Calculated properties

Q: What does r2SCAN give for the (110) surface of enargite-type Cu3PSe4?
A: The IP is 4.82 eV.

Task: estimate the r2SCAN+U result for the (001) surface of ramsdellite MnO2 (Pnma).
Answer: IP 7.43 eV

Q: What does r2SCAN give for the (100) surface of BaClF5 (I4/mcm)?
A: The IP is 6.71 eV.

Q: What does r2SCAN give for the (11-20) surface of NaBaAsO4 (P3m1)?
A: The IP is 6.03 eV.

Q: What does r2SCAN give for the (100) surface of PbInTiS4 (Pnma)?
A: The IP is 5.20 eV.

Q: What does r2SCAN give for the (100) surface of LuMnSiO5 (C2/c)?
A: The IP is 6.04 eV.

Q: What does r2SCAN+rVV10 give for the (11-20) surface of ordered MgTe0.25Se0.75 (R3m)?
A: The IP is 5.91 eV.

Task: estimate the r2SCAN result for the (0001) surface of Mg19SbC2ON7S2 (P6_3/mmc).
Answer: IP 5.20 eV

Task: estimate the r2SCAN result for the (100) surface of LuBiMn2Si2O10 (C2).
Answer: IP 6.04 eV

Task: estimate the r2SCAN+rVV10 result for the (0001) surface of BaSn2As2 (P6_3/mmc).
Answer: IP 4.07 eV

Task: estimate the r2SCAN+rVV10 result for the (010) surface of Ga2Se2S (Cc).
Answer: IP 6.04 eV

Task: estimate the r2SCAN+rVV10 result for the (100) surface of CsNa2SbSe4 (I-42m).
Answer: IP 5.88 eV